[DFT (r2SCAN)] O vacancy near the amorphous SiO2/amorphous InGaZnO4 interface (model 2), 3.2 Å from interface 1 in a-InGaZnO4, coordinated by 2 Ga and 1 Zn (remark: one site in one model; one charge is only metastable; the glass itself may hold the carrier; a nearby site is lower; a lower state of another sort isn't counted; not converged with the cell's size; a lower structure may be missing; the same calculation in HSE06 missed its lab check): thermodynamic transition level ε(+2/+1) relative to the valence band maximum of amorphous InGaZnO4 = 1.61 eV
[TASK] V_O with 2 added H near the a-Al2O3/a-InGaZnO4 interface, in the amorphous InGaZnO4, 0.7 Å away from interface 2 (remark: one site in one model; one charge is only metastable; the same calculation in HSE06 missed its lab check): thermodynamic transition level ε(+2/+1) relative to the valence band maximum of amorphous InGaZnO4 = 4.46 eV